Simulation summary

orthorhombic PtSi [Pnma], (010) surface, 3.6 Å film by DFT-PBE -> specific surface energy 1.24 J m⁻²